First-principles data

PBEsol+D3(BJ) gives SnSi3CGe3 (Pmm2) (-3.6% biaxial strain in the (001) plane) an average DOS within approximately ±0.2 eV of the Fermi level of 0.154 states/eV per atom.

PBEsol gives Co3Cu (Cmmm) an average DOS within approximately ±0.2 eV of the Fermi level of 1.123 states/eV per atom, a spin polarization near EF of -71.34 % and a maximum site-projected spin moment of 1.610 Bohr magnetons.

PBE gives FeNiO3 (R-3) (+1% biaxial strain in the (10-10) plane) an average DOS within approximately ±0.2 eV of the Fermi level of 0.632 states/eV per atom, a maximum site-projected spin moment of 1.325 Bohr magnetons, a ΔE vs. the undeformed cell of 1.727 meV atom⁻¹ and a mean in-plane stress σ∥ (positive = tensile) of 3.212 GPa.

PBE predicts that FeCoNi2 (Pmm2) (uniaxially strained by -1% along [001]) has an average DOS within approximately ±0.2 eV of the Fermi level of 1.018 states/eV per atom, an average electron speed at the Fermi level of 2.653 10⁵ m/s, a spin polarization near EF of -70.11 %, a maximum site-projected spin moment of 2.770 Bohr magnetons, a ΔE vs. the undeformed cell of 0.857 meV atom⁻¹ and an applied uniaxial stress (σ > 0 for tension) of -2.374 GPa.

PBEsol predicts that CuPt-ordered Ga2AsSb (uniaxially strained by +3% along [0001]) (remark: doubtful) has an average DOS within approximately ±0.2 eV of the Fermi level of 0.031 states/eV per atom.

LAK predicts that Ag2Cu3NiSn2 (Amm2) (ε_biax = -2% in the (001) plane) has an average DOS within approximately ±0.2 eV of the Fermi level of 0.352 states/eV per atom.

PW91 predicts that VWO5 (I4mm) (with the lattice vectors of HfWO5) has an average DOS within approximately ±0.2 eV of the Fermi level of 0.345 states/eV per atom, a spin polarization near EF of 93.78 % and a maximum site-projected spin moment of 0.983 Bohr magnetons.

PBE+D3 gives Ga2NAs (P3m1) an average DOS within approximately ±0.2 eV of the Fermi level of 0.145 states/eV per atom.

PBE gives VTaCSi (R3m) (+1% uniaxial strain along [0001]) an average DOS within approximately ±0.2 eV of the Fermi level of 0.909 states/eV per atom, an average electron speed at the Fermi level of 3.432 10⁵ m/s, a ΔE vs. the undeformed cell of 0.651 meV atom⁻¹ and an applied uniaxial stress (σ > 0 for tension) of 1.688 GPa.

PBEsol gives Hg3Bi2 (P-3m1) (remark: doubtful) an average DOS within approximately ±0.2 eV of the Fermi level of 0.494 states/eV per atom.

optB88-vdW predicts that Mg3Al5 (P2/m) (remark: doubtful) has an average DOS within approximately ±0.2 eV of the Fermi level of 0.383 states/eV per atom.

r2SCAN gives Ge4Si3C (Cm) (ε_biax = -1.2% in the (001) plane) an average DOS within approximately ±0.2 eV of the Fermi level of 0.083 states/eV per atom, a ΔE vs. the undeformed cell of 3.353 meV atom⁻¹ and a mean in-plane stress σ∥ (positive = tensile) of -2.395 GPa.